DFT results

According to GGA-PBEsol, YZrSe2 [R-3m] (wavelength: 633, thickness: 10) has a lowest principal plasma energy of 5.14 eV, a reflectivity at 633 nm of 73 %, a LSPR quality factor −ε′/ε″ (λ = 633 nm) of 1.53, a L* of 83, an a* of 0.00 and a CIELAB yellow-blue coordinate b* of 23.
According to GGA-PBEsol, MoCrB [Fmmm] (wavelength: 250, thickness: 10) has a lowest principal plasma energy of 4.39 eV, a principal plasma energy ratio ħω_p,mid/ħω_p,max of 0.83, a reflectivity at 250 nm of 59 %, a LSPR quality factor −ε′/ε″ (λ = 250 nm) of 0.45, a L* of 80 and an a* of 2.
According to GGA-PBEsol, Pd2HgTl [Fm-3m] (wavelength: 633, thickness: 10) has a lowest principal plasma energy of 7.17 eV, a reflectivity at 633 nm of 48 %, a LSPR quality factor −ε′/ε″ (λ = 633 nm) of 0.20, a L* of 74, an a* of 1 and a CIELAB yellow-blue coordinate b* of 2.
According to r²SCAN, TlY2O2 [No. 139] has a lowest principal plasma energy of 0.73 eV, a flat-surface solar absorptance of 44 %, a visible light transmittance of a film 200 nm thick of 41 % and a principal plasma energy ratio ħω_p,mid/ħω_p,max of 1.
According to r2SCAN+rVV10, CaPtN [No. 123] has a lowest principal plasma energy of 1.73 eV, a flat-surface solar absorptance of 48 %, a LSPR quality factor −ε′/ε″ (λ = 633 nm) of 0.00, a reflectivity at 633 nm of 53 % and an absolute reflectance anisotropy between polarizations at 633 nm of 63 points.
At the GGA-PBEsol level, BaMg7Hg2 [No. 123] (wavelength: 633, thickness: 10) shows a lowest principal plasma energy of 3.88 eV, a reflectivity at 633 nm of 88 %, a LSPR quality factor −ε′/ε″ (λ = 633 nm) of 2.51, a L* of 95, an a* of -1 and a CIELAB yellow-blue coordinate b* of 2.
According to r²SCAN, Zr2NbAu [No. 131] (wavelength: 633, thickness: 10) has a lowest principal plasma energy of 2.84 eV, a reflectivity at 633 nm of 68 %, a LSPR quality factor −ε′/ε″ (λ = 633 nm) of 0.40, a L* of 85, an a* of -1 and a CIELAB yellow-blue coordinate b* of 3.
According to GGA-PBE, MgAuAl [No. 216] (wavelength: 633, thickness: 10) has a lowest principal plasma energy of 7.53 eV, a spectral width of the transparent region above the lowest plasmon frequency of 0.00 eV, a reflectivity at 633 nm of 86 %, a LSPR quality factor −ε′/ε″ (λ = 633 nm) of 3.08, a L* of 90 and an a* of -6.
According to r²SCAN, LiMgPdGe [No. 216] has a lowest principal plasma energy of 6.44 eV, a flat-surface solar absorptance of 36 %, a LSPR quality factor −ε′/ε″ (λ = 633 nm) of 0.99, a reflectivity at 633 nm of 47 %, a visible light transmittance of a film 10 nm thick of 82 % and an absolute reflectance anisotropy between polarizations at 633 nm of 0 points.
According to r²SCAN, PaB12 [No. 225] (wavelength: 633, thickness: 10) has a lowest principal plasma energy of 4.56 eV, a reflectivity at 633 nm of 31 %, a LSPR quality factor −ε′/ε″ (λ = 633 nm) of 0.00, a L* of 65, an a* of -3 and a CIELAB yellow-blue coordinate b* of -6.
According to r2SCAN+rVV10, SrSbI [No. 129] has a lowest principal plasma energy of 0.19 eV, a flat-surface solar absorptance of 47 %, a LSPR quality factor −ε′/ε″ (λ = 633 nm) of 0.20 and a reflectivity at 633 nm of 62 %.
According to r²SCAN, YbRhH3 [No. 221] (wavelength: 633, thickness: 10) has a lowest principal plasma energy of 4.23 eV, a principal plasma energy ratio ħω_p,mid/ħω_p,max of 1, a spectral width of the transparent region above the lowest plasmon frequency of 0.00 eV, a reflectivity at 633 nm of 81 %, a LSPR quality factor −ε′/ε″ (λ = 633 nm) of 3.02 and a L* of 81.